DFT results

Compound  Case  Functional  Remark  Quadrupole coupling C_Q of ¹⁷O [MHz]  Field-gradient asymmetry η
non-crystalline InGaZnO4 formed by cooling at 270 kelvin per picosecond  O atom (bonded to 1 In, 1 Ga and 1 Zn; 3.72 Å from the defect) at interstitial H (charge -1; as a hydroxyl; nearest metals Zn at 2.4 Å, Zn at 2.5 Å, In at 2.7 Å, In at 2.8 Å and Ga at 3.2 Å)  r²SCAN  such values missed their lab check; a learned potential made the glass; metals trap two of the electrons, and in HSE06 such forms are almost never as stable as charge +1  3.68  0.64